First-principles data

Calculations on Bi2CrSbS6 (P21/c) with r2SCAN+rVV10 yield a calculated Eg^dir of 0.82 eV. Calculations on FeBe3 (Pm-3m) with r2SCAN yield a calculated density of 4.03 g cm⁻³, a decomposition energy ΔEd (compound minus competing phases) of 12 meV per atom, an E_coh of 4.18 eV per atom and a total density of states (TDOS) at EF of 0.19 per eV per atom. Calculations on ordered Ba0.5Ca0.5ZrO3 (Imm2) with HSE06 yield a calculated Eg^dir of 5.31 eV. Calculations on Mn7C (Pmm2) with r2SCAN (remark: the magnetic order is undecided) yield a max. atomic moment of 4.31 μ_B, a saturation magnetisation μ_0M_s of 0.47 T, an absolute value of the spin polarization at EF of 0.00 % and a FM stabilisation energy against the most favourable competing order of -199 meV per magnetic atom.